In-Ga-Zn oxide (amorphous, 4:1:1 metal atomic ratio), In atom (bonded to 5 O; 2.96 Å from the defect) at an O vacancy holding two H (charge 0; as two H on metals; the missing O was bonded to 2 In, 1 Ga and 1 Zn; nearest metals Ga at 2.0 Å, In at 2.4 Å, Zn at 2.4 Å, In at 2.5 Å and In at 3.2 Å); LAK on r2SCAN geometries (remark: such values missed their lab check, which had only other elements; a learned potential made the glass); quadrupole coupling C_Q of ¹¹⁵In: 64 MHz
InGaZnO$_{4}$ (amorphous, low density, 4.75 g/cm³), In atom (bonded to 5 O and 1 H; to 6 O without the defect; 1.84 Å from the defect) at an O vacancy holding one H (charge -1; as H on metal; the missing O was bonded to 2 In and 1 Zn; nearest metals Zn at 1.8 Å, In at 2.3 Å, In at 2.3 Å, Ga at 3.2 Å and Ga at 3.7 Å); LAK on r2SCAN geometries (remark: such values missed their lab check, which had only other elements; a learned potential made the glass; metals trap two of the electrons, and in HSE06 such forms are almost never as stable as charge +1); quadrupole coupling C_Q of ¹¹⁵In: 319 MHz
In-Ga-Zn oxide (amorphous, 2:1:1 metal atomic ratio), In atom (bonded to 6 O; 3.64 Å from the defect) at an O vacancy holding one H (charge -1; as H on metal; the missing O was bonded to 1 In and 2 Ga; nearest metals Ga at 1.8 Å, In at 2.1 Å, Ga at 2.7 Å, In at 3.2 Å and Zn at 3.3 Å); LAK on r2SCAN geometries (remark: such values missed their lab check, which had only other elements; a learned potential made the glass; it may ionize in a larger cell; metals trap two of the electrons, and in HSE06 such forms are almost never as stable as charge +1; includes a lasting rearrangement of the glass); quadrupole coupling C_Q of ¹¹⁵In: 79 MHz
In-Ga-Zn oxide (amorphous, 3:1:1 metal atomic ratio), In atom (bonded to 6 O; 3.61 Å from the defect) at an O vacancy (charge 0; the missing O was bonded to 4 In; nearest metals In at 1.9 Å, In at 2.0 Å, In at 2.6 Å, In at 2.6 Å and In at 3.6 Å); r2SCAN (remark: such values missed their lab check, which had only other elements; a learned potential made the glass); quadrupole coupling C_Q of ¹¹⁵In: -170 MHz; field-gradient asymmetry η: 0.89
In-Ga-Zn oxide (amorphous, 10:1:1 metal atomic ratio), In atom (bonded to 6 O; to 5 O without the defect; 3.35 Å from the defect) at an O vacancy holding one H (charge +1; as H on metal; the missing O was bonded to 3 In; nearest metals In at 1.9 Å, In at 2.2 Å, In at 2.8 Å, In at 3.3 Å and In at 3.6 Å); r2SCAN (remark: such values missed their lab check, which had only other elements; a learned potential made the glass); quadrupole coupling C_Q of ¹¹⁵In: 138 MHz; field-gradient asymmetry η: 0.82
In-Ga-Zn oxide (amorphous, 1:1:2 metal atomic ratio), In atom (bonded to 5 O at 2.06 to 2.29 Å), quenched sample no. 3, free of defects; HSE06 on r2SCAN geometries (remark: such values missed their lab check, which had only other elements; a learned potential made the glass); quadrupole coupling C_Q of ¹¹⁵In: -311 MHz
amorphous In-Zn oxide (In:Zn = 1:2), In atom (bonded to 5 O; 3.91 Å from the defect) (the lower in coupling of 2 such) at an O vacancy (charge 0; the missing O was bonded to 2 In and 3 Zn; nearest metals Zn at 2.0 Å, In at 2.0 Å, Zn at 2.1 Å, In at 2.2 Å and Zn at 2.5 Å); r2SCAN (remark: such values missed their lab check, which had only other elements; a learned potential made the glass; it may ionize in a larger cell); quadrupole coupling C_Q of ¹¹⁵In: -197 MHz; field-gradient asymmetry η: 0.55
amorphous In-Ga-Zn oxide (In:Ga:Zn = 3:1:2), In atom (bonded to 6 O at 2.08 to 2.48 Å), defect-free, quenched sample 2; LAK on r2SCAN geometries (remark: such values missed their lab check, which had only other elements; a learned potential made the glass); quadrupole coupling C_Q of ¹¹⁵In: -181 MHz
amorphous In-Ga mixed oxide with a molar In-to-Ga ratio of 3:1, In atom (bonded to 4 O; to 5 O without the defect; 2.59 Å from the defect) at an O vacancy (charge +2; the missing O was bonded to 2 In and 1 Ga; nearest metals In at 2.5 Å, In at 2.6 Å, Ga at 2.9 Å, Ga at 3.1 Å and In at 3.5 Å); HSE06 on r2SCAN geometries (remark: such values missed their lab check, which had only other elements; a learned potential made the glass); quadrupole coupling C_Q of ¹¹⁵In: 245 MHz
In$_{2}$O$_{3}$ in the amorphous phase, In atom (bonded to 6 O at 2.11 to 2.48 Å), quenched sample no. 2, free of defects; r2SCAN with semicore states (remark: such values missed their lab check, which had only other elements; a learned potential made the glass); quadrupole coupling C_Q of ¹¹⁵In: 296 MHz
amorphous In-Ga-Zn oxide (In:Ga:Zn = 4:2:3), In atom (with a share of the trapped electrons; neighbours O at 2.16, 2.18, 2.24, 2.25 and 2.28 Å; nearest metal In at 2.80 Å; 4.8 Å from the defect) at interstitial H (charge -1; as a hydroxyl; nearest metals In at 2.6 Å, In at 2.7 Å, In at 2.8 Å, In at 2.8 Å and Zn at 3.1 Å); r2SCAN (remark: such values missed their lab check, which had only other elements; a learned potential made the glass; it may ionize in a larger cell; metals trap two of the electrons, and in HSE06 such forms are almost never as stable as charge +1; includes a lasting rearrangement of the glass); quadrupole coupling C_Q of ¹¹⁵In: -124 MHz; field-gradient asymmetry η: 0.46
In-Ga-Zn oxide (amorphous, 2:1:2 metal atomic ratio), In atom (bonded to 5 O; 2.79 Å from the defect) at an O vacancy (charge +2; the missing O was bonded to 2 In and 2 Zn; nearest metals In at 2.4 Å, Zn at 2.7 Å, In at 2.8 Å, Zn at 3.2 Å and In at 3.6 Å); r2SCAN (remark: such values missed their lab check, which had only other elements; a learned potential made the glass; includes a lasting rearrangement of the glass); quadrupole coupling C_Q of ¹¹⁵In: 264 MHz; field-gradient asymmetry η: 0.63
In-Ga-Zn oxide (amorphous, 5:1:3 metal atomic ratio), In atom (bonded to 5 O at 2.09 to 2.22 Å), quenched sample no. 3, free of defects; r2SCAN with semicore states (remark: such values missed their lab check, which had only other elements; a learned potential made the glass; the sign means little, as η is near 1); quadrupole coupling C_Q of ¹¹⁵In: -167 MHz
amorphous In-Ga oxide (In:Ga = 1:1), In atom (bonded to 6 O at 2.03 to 2.47 Å), defect-free, quenched sample 3; r2SCAN with semicore states (remark: such values missed their lab check, which had only other elements; a learned potential made the glass); quadrupole coupling C_Q of ¹¹⁵In: 205 MHz
amorphous In-Zn oxide (In:Zn = 1:1), In atom (bonded to 5 O at 2.06 to 2.21 Å) (the lower in coupling of 2 such), defect-free, quenched sample 2; LAK on r2SCAN geometries (remark: such values missed their lab check, which had only other elements; a learned potential made the glass); quadrupole coupling C_Q of ¹¹⁵In: -224 MHz
amorphous In-Zn oxide (In:Zn = 1:3), In atom (bonded to 5 O; 3.26 Å from the defect) at interstitial H (charge +1; as a hydroxyl; nearest metals Zn at 2.4 Å, Zn at 2.4 Å, Zn at 2.5 Å, Zn at 2.9 Å and Zn at 2.9 Å); r2SCAN (remark: such values missed their lab check, which had only other elements; a learned potential made the glass); quadrupole coupling C_Q of ¹¹⁵In: 242 MHz; field-gradient asymmetry η: 0.44
In-Ga-Zn oxide (amorphous, 1:1:4 metal atomic ratio), In atom (bonded to 5 O; 3.40 Å from the defect) at an O vacancy holding two H (charge +2; as one H on metal and a hydroxyl; the missing O was bonded to 2 Ga and 1 Zn; nearest metals Ga at 1.8 Å, Zn at 1.9 Å, Ga at 2.0 Å, Ga at 3.2 Å and Ga at 3.4 Å); LAK on r2SCAN geometries (remark: such values missed their lab check, which had only other elements; a learned potential made the glass; the sign means little, as η is near 1); quadrupole coupling C_Q of ¹¹⁵In: 109 MHz
In-Ga-Zn oxide (amorphous, 2:2:1 metal atomic ratio), In atom (bonded to 6 O at 2.09 to 2.30 Å), quenched sample no. 3, free of defects; LAK on r2SCAN geometries (remark: such values missed their lab check, which had only other elements; a learned potential made the glass); quadrupole coupling C_Q of ¹¹⁵In: -135 MHz
amorphous In-Ga mixed oxide with a molar In-to-Ga ratio of 2:1, In atom (bonded to 5 O at 2.08 to 2.24 Å), quenched sample no. 1, free of defects; HSE06 on r2SCAN geometries (remark: such values missed their lab check, which had only other elements; a learned potential made the glass); quadrupole coupling C_Q of ¹¹⁵In: 205 MHz
In-Ga-Zn oxide (amorphous, 1:3:2 metal atomic ratio), In atom (bonded to 6 O; 3.89 Å from the defect) at an O vacancy holding two H (charge +2; as one H on metal and a hydroxyl; the missing O was bonded to 2 In and 1 Ga; nearest metals Ga at 1.9 Å, In at 2.1 Å, In at 2.2 Å, Ga at 3.2 Å and Ga at 3.2 Å); LAK on r2SCAN geometries (remark: such values missed their lab check, which had only other elements; a learned potential made the glass); quadrupole coupling C_Q of ¹¹⁵In: -262 MHz
amorphous In-Zn mixed oxide with a molar In-to-Zn ratio of 2:1, In atom (with a share of the trapped electrons; neighbours O at 2.20, 2.21, 2.26 and 2.32 Å; nearest metal In at 3.08 Å; 5.86 Å from the defect) at interstitial H (charge -1; as a hydroxyl; nearest metals Zn at 2.6 Å, In at 2.7 Å, In at 2.8 Å, Zn at 2.9 Å and In at 3.1 Å); r2SCAN (remark: such values missed their lab check, which had only other elements; a learned potential made the glass; it may ionize in a larger cell; metals trap two of the electrons, and in HSE06 such forms are almost never as stable as charge +1); quadrupole coupling C_Q of ¹¹⁵In: 313 MHz; field-gradient asymmetry η: 0.59